Calculated properties

r²SCAN+rVV10 run on monoclinic Na2 O6 Re1 W1 in P21/c, monoclinic finished: calculated bandgap = 0.00 eV
DFT-r2SCAN run on triclinic Ca1 O5 S1 V1 in P-1, triclinic finished: atomic volume = 12.2 Å³ per atom
rev-vdW-DF2 run on monoclinic F6 Ge1 Na2 Sn1 in Pm, monoclinic finished: magnetic moment per atom = 0.00 μB/atom
r²SCAN+U run on orthorhombic As1 Fe2 Li1 O6 in Pmn21, orthorhombic finished: signed distance to the hull of all other phases (positive above) = 12 meV per atom